Computed values

[PBEsol] tetragonal Fe5Co4Pt [P4/mmm], +3.6% uniaxial deformation along [001], cell otherwise fixed: electronic DOS in a window of about ±0.2 eV centered on the Fermi energy = 0.764 states/eV per atom, DOS spin polarization near EF = -56.47 %, max. atomic spin moment ms = 2.843 μB, total energy per atom referenced to zero strain = 11.86 meV/atom, uniaxial stress (tension positive) = 9.274 GPa
[PBEsol] orthorhombic TiIrSi [Pnma], +1% uniaxial deformation along [001], cell otherwise fixed: electronic DOS in a window of about ±0.4 eV centered on the Fermi energy = 0.652 states/eV per atom, total energy per atom referenced to zero strain = 1.733 meV/atom, uniaxial stress (tension positive) = 4.058 GPa
[PBEsol+SOC] L12 Fe3Ga: total magnetic moment per atom = 1.71 μB per atom
[r²SCAN] rhombohedral LuWN3 [R3c]: ρ_calc = 10.97 g/cm3, mean nearest-neighbor separation = 1.962 Å, cell length a = 5.478 Å, cell length c = 14.01 Å, mean distance d_avg of the 6 nearest atoms from the Lu site = 2.346 Å